Calculations on the Ti_Ga defect in zincblende gallium arsenide (space group F-43m) (q = +1) with PBEsol (remark: from a small supercell, whose images affect the defect strongly) yield a radial distance R of the 4 nearest As atoms from Ti of 2.46 Å and a Ti–As bond-stretching stiffness for each of the 4 As atoms closest to Ti of 7.3 eV/Å².